DFT results

When triclinic LaCuW2O8 (space group P-1, no. 2) is calculated with r2SCAN, the mean atoms-in-molecules (AIM) basin volume for La is 18.1 Å³, the mean atoms-in-molecules (AIM) basin volume for Cu is 14.1 Å³, the mean atoms-in-molecules (AIM) basin volume for W is 9.3 Å³ and the mean atoms-in-molecules (AIM) basin volume for O is 14.1 Å³.
We ran r2SCAN on CeNi4PdH7 (space group F-43m) and found that its mean atoms-in-molecules (AIM) basin volume for Ce is 18.4 Å³, its mean atoms-in-molecules (AIM) basin volume for Ni is 11.7 Å³, its mean atoms-in-molecules (AIM) basin volume for Pd is 15.7 Å³ and its mean atoms-in-molecules (AIM) basin volume for H is 3.8 Å³.
When C16H12N8PdPtS4 (space group C2/m) is calculated with r²SCAN+rVV10, the mean atoms-in-molecules (AIM) basin volume for Pd is 16.7 Å³, the mean atoms-in-molecules (AIM) basin volume for Pt is 18.1 Å³, the mean atoms-in-molecules (AIM) basin volume for C is 9.5 Å³, the mean atoms-in-molecules (AIM) basin volume for N is 20.0 Å³, the mean atoms-in-molecules (AIM) basin volume for H is 6.5 Å³ and the mean atoms-in-molecules (AIM) basin volume for S is 29.0 Å³.
When monoclinic ScMg2Pd2 (space group C2/m, no. 12) is calculated with r2SCAN, the mean atoms-in-molecules (AIM) basin volume for Sc is 11.8 Å³, the mean atoms-in-molecules (AIM) basin volume for Mg is 6.6 Å³ and the mean atoms-in-molecules (AIM) basin volume for Pd is 31.4 Å³.
When tetragonal La14AlBi (space group P4/mmm, no. 123) is calculated with r2SCAN, the mean atoms-in-molecules (AIM) basin volume for La is 33.8 Å³, the mean atoms-in-molecules (AIM) basin volume for Al is 38.2 Å³ and the mean atoms-in-molecules (AIM) basin volume for Bi is 44.1 Å³.
When tetragonal Y4Se7 (space group P-42m, no. 111) is calculated with r2SCAN, the mean atoms-in-molecules (AIM) basin volume for Y is 15.2 Å³ and the mean atoms-in-molecules (AIM) basin volume for Se is 29.2 Å³.
We ran r2SCAN on orthorhombic CrMnRu2 (space group Amm2, no. 38) and found that its mean atoms-in-molecules (AIM) basin volume for Cr is 10.6 Å³, its mean atoms-in-molecules (AIM) basin volume for Mn is 11.0 Å³ and its mean atoms-in-molecules (AIM) basin volume for Ru is 15.9 Å³.
We ran r2SCAN on YTiNbO6 (space group P-31c) and found that its mean atoms-in-molecules (AIM) basin volume for Y is 12.8 Å³, its mean atoms-in-molecules (AIM) basin volume for Ti is 6.8 Å³, its mean atoms-in-molecules (AIM) basin volume for Nb is 8.8 Å³ and its mean atoms-in-molecules (AIM) basin volume for O is 13.9 Å³.